Simulation summary

Q: What does HSE06 (relaxed in HSE06) give for a single Cl-for-O substitution in a low-density model of amorphous InGaZnO4 at 4.75 g/cm³ (oxygen position formerly bound to one zinc (2.06 Å) and two indium atoms (2.07, 2.09 Å)) (remark: a learned potential made the glass; not checked against measurements; one site in one model; one of its charges may have a lower form; the ion has left its site, so it's more like an interstitial near a neutral vacancy; includes a lasting rearrangement of the glass)?
A: The transition level (1-/1+) below Ec is 0.09 eV.

Q: What does ωB97M-V//r2SCAN+rVV10 give for the reaction PbH* + F* + H2(g) → PbH2* + HF(g) at a top Pb atom (originally bonded to 7 F) on (111)-oriented β-PbF2 surface (surface unit cell of 1.35 nm²) (remark: not checked against measurements; a state may be metastable; may include a rearrangement of the surface)?
A: The reaction energy of the ligand's uptake is 1.51 eV.

Task: estimate the r²SCAN result for the Si–O complex, with Si substituting for Al and O sitting off-center in the Ni vacancy, in AlNi (Pm-3m) (CsCl structure type, 108-site cell, separated by 3.79 Å (4.75 Å between the unrelaxed lattice sites), 1 common host neighbour(s), O with 4 Al and 1 Ni neighbours) (remark: not checked against measurements; may include binding to the vacancy beside O).
Answer: Eb (positive if bound) 0.055 eV

Task: estimate the DD-PBE0 on HSE06 geometries result for S_{C}–N_{C} in 4H-SiC (4H polytype, charge 0, spin 1/2, on the hexagonal site of C and the quasi-cubic site of C, about Cs symmetry, nucleus: Si with 4 C at 1.88 to 1.90 Å, 2.75 Å from the atom with the most spin) (remark: probably depends on the cell's size; rough, as it's sensitive to the k-mesh; the isotropic part lacks core polarization).
Answer: Fermi-contact hyperfine coupling a for silicon-29 -26.6 MHz and axial component b of the ²⁹Si hyperfine tensor (A∥ = a + 2b) -1.85 MHz

Task: estimate the optB88-vdW//rev-vdW-DF2 result for Si3H8 adsorbed on Ni/Si-terminated NiSi(111) precovered with 1.3 iPr-amd per nm² (1.54 nm² cell, iPr-amd: N,N'-diisopropylacetamidinate) (remark: the same calculation in rev-vdW-DF2 missed its lab check on clean surfaces; an adsorbed state may be short-lived; only a state on top of the layer, and a chemisorbed one may have been missed; it may split as it lands).
Answer: adsorption energy E_ads (negative = bound) -0.69 eV

Q: What does PBEsol on HSE06 geometries give for Sc_{Ga}–B_{Ga} in GaN (charge +1, spin 1/2, about Cs symmetry, nucleus: Ga with 4 N at 1.92 to 1.96 Å, 1.96 Å from the atom with the most spin)?
A: The CQ(⁶⁹Ga) is 11.0 MHz and the net unpaired spin inside the atomic Voronoi polyhedron is 0.000 electrons.

Task: estimate the ωB97M-V//r2SCAN+rVV10 result for C2H4 adsorbed on amine-functionalized monoclinic HfO2(001) with bridging NH2 and bridging OH at 3.8 and 3.8 per nm², respectively (undissociated, 0.95 molecules/nm²) (remark: not checked against measurements; the surface is metastable, as it has a lower form).
Answer: adsorption energy (negative if bound) -0.39 eV

Task: estimate the r2SCAN with semicore states result for an In atom (bonded to 5 O at 2.09 to 2.20 Å) in a-InGaZnO (In:Ga:Zn = 3:1:1) (sample 6, generated by quenching, no defect introduced) (remark: such values missed their lab check, which had only other elements; a learned potential made the glass).
Answer: indium-115 quadrupolar coupling C_Q 342 MHz

Q: What does r2SCAN+rVV10 give for a ferroelectric o-phase (Pca21) ZrO2 (111) layer between two grounded Ru (0001) contacts (6 cation planes thick, hcp Ru strained to fit the film, abrupt single-domain model, polarization counted from cubic fluorite, with 1/2 F added for each outermost cation at its top interface, polarized toward the top interface, at the interface that the polarization points toward) (remark: not checked against measurements; the film became distorted at an interface; the film reconstructed here)?
A: The interfacial F–Ru contact density (F in the film, Ru in the electrode) is 4.4 per nm², the shortest F(film)–Ru(electrode) distance is 2.07 Å, the ⟨d⟩ of F(film)–Ru(electrode) contacts is 2.11 Å, the interfacial O–Ru contact density (O in the film, Ru in the electrode) is 6.6 per nm², the shortest O(film)–Ru(electrode) distance is 2.10 Å and the ⟨d⟩ of O(film)–Ru(electrode) contacts is 2.22 Å.

Task: estimate the r2SCAN+rVV10 result for a 6-atom Zn nanocluster on W(110) with O occupying threefold hollows in a (2×1) superstructure at 50% of a monolayer (before reaction with the surface) (remark: this method missed its lab check; a larger cell may hold a lower, longer shape; the flat form isn't level).
Answer: energy change on going from the flat-lying to the heaped or upright form 0.21 eV

Task: estimate the r2SCAN+rVV10 with HSE06 band edges result for Co_{i} in alpha-As2Se3 (remark: a lower state may be missing; a further charge may be stable; a charge may not be stable).
Answer: lowest thermodynamically stable charge state -2 e

Q: What does r2SCAN+rVV10 give for the etch step (*Ge)2GeF2 + F(g) → (*Ge)GeF3 + *Ge• (F• breaking the Ge-Ge back bond; once the site has reacted with 1 F2) on Ge(111) terminated with one F per outermost Ge atom (surface unit cell of 1.25 nm²) (remark: not checked against measurements; an adsorbed atom starts beneath the surface; its electronic state is in doubt)?
A: The energy change from the separated reactants to the product is -3.29 eV.

Task: estimate the RPBE//rev-vdW-DF2 result for AlCl3* dissociation into AlCl2* and Cl* on Al-terminated Al3Ta(110) with 5.7 preadsorbed I atoms per nm² (1.4 nm² surface supercell) (remark: any barrier to entering the layer is left out).
Answer: saddle-point energy with respect to the gaseous reactant 0.75 eV

Q: What does DD-r2SCAN give for V_{O}–Ag_{Zn} in ZnO (net magnetization 0 μB (q = +1), 1 μB (q = 0)) (remark: one charge is never the lowest (negative U))?
A: The donor level (0/1+) above Ev is 2.19 eV and the donor level (0/1+) below Ec is 1.16 eV.

Q: What does harmonic transition-state theory on RPBE//rev-vdW-DF2 give for the reaction HCHO* → CH2* + O* on Ru(0001) precovered with 5.9 C2H5 per nm² (1.02 nm² cell) (remark: any barrier to entering the layer is left out)?
A: The log10 of the reactive sticking probability at 300 °C, assuming no blocking by the layer is -14.1.

Q: What does PBEsol give for Ce-substituted Pca2₁ ZrO2, 12.5% of cation sites ((001)-oriented film at +2% biaxial strain, single Zr28Ce4O64 special quasirandom structure, lowest unconstrained polarization-switching path found for 32 formula units) (remark: not checked against measurements; the path passes a structure below both polar states)?
A: The ferroelectric switching energy barrier is 12.2 meV per formula unit.